Computed values

- solid Ga2(dmap)2(Me)4, hypothetical P21/c molecular crystal with the packing of its In counterpart, primitive cell with Z = 4, disorder represented by an ordered model: rev-vdW-DF2 shortest intermolecular d(Ga···C) 4.28 angstrom
- solid Ga2(C6H12NO)2(Me)4 (C6H12NO has SMILES CC([O-])=NC(C)(C)C), molecular crystal, space group P-1, hypothetical packing copied from the Al analogue: rev-vdW-DF2 shortest intermolecular d(Ga···C) 4.03 angstrom
- solid Ga2(NEt2)2(tBu)Cl3, crystalline molecular solid, P21/c symmetry, primitive-cell Z = 4: rev-vdW-DF2 shortest intermolecular d(Ga···C) 4.30 angstrom